Calculated properties

compound; symmetry; system; method; result
(01-13) Ta2N surface; P-3m1, trigonal; -; DFT (r2SCAN); surface energy per unit area 2.7 J m⁻²
(001) Sn4Co3 surface; C2/m, monoclinic; -; DFT (r2SCAN); electron work function 4.1 eV
PbSrRb2F6; P21/c, monoclinic; -; r2SCAN+U; "ρ 4.70 g/cm3; energy above the convex hull of competing phases 37 meV/atom"
SrSmTl2; P4/mmm; (111) surface; RPBE; RPBE molecular adsorption energy of N2 -0.25 eV
ZnZr5Sb2; Pnma, orthorhombic; -; r2SCAN+rVV10; average vacancy-set energy 1.96 eV
CdGe3Se4; R3m, rhombohedral; -; r2SCAN+rVV10; "ρ 5.87 g/cm3; energy above the convex hull of competing phases 52 meV/atom; E_coh per atom 3.35 eV per atom; electronic density of states at the Fermi level N(EF) 0.05 per eV per atom"
Ni5As3; C2/c, monoclinic; -; DFT (r2SCAN); "ρ 8.14 g/cm3; energy above the convex hull of competing phases 86 meV/atom; E_coh per atom 4.18 eV per atom; electronic density of states at the Fermi level N(EF) 0.46 per eV per atom"
(111) Cu3Au-type Pt3V surface; -; sites: 2; RPA, on RPBE's structures; ΔE_ads of CO at the RPA level -1.09 eV
SnZr3C2Sb; P21/m, monoclinic; -; DFT (r2SCAN); total magnetic moment per atom 0.0 μB per atom
(010) Rh4SrKAs4 surface; Cmmm, orthorhombic; -; DFT (r2SCAN); DFT-r2SCAN adsorption energy of atomic carbon 3.73 eV
BeMn15VNb15; R3m, rhombohedral; -; DFT (r2SCAN); volume per atom 14 Å^3/atom
Sn4Cu3; C2/m, monoclinic; -; DFT (r2SCAN); total magnetic moment per atom 0.0 μB per atom
Li4Ca4Si2S5; P-3m1; -; DFT (r2SCAN); "elastic shear modulus 42 GPa; Young's modulus of elasticity 101 GPa"
NbCa2Na3O6; Fddd, orthorhombic; -; DFT-PBEsol; "elastic shear modulus 58 GPa; Young's modulus of elasticity 142 GPa"
AgCsGeF6; F-43m, cubic; -; hybrid DFT (HSE06); "calculated direct band gap 5.01 eV; calculated E_gap with SO coupling 4.92 eV; ρ 4.25 g/cm3; energy above the convex hull of competing phases 34 meV/atom"
MnMg28CuO32; P4/mmm, tetragonal; -; r2SCAN+U; "elastic shear modulus 121 GPa; Young's modulus of elasticity 290 GPa"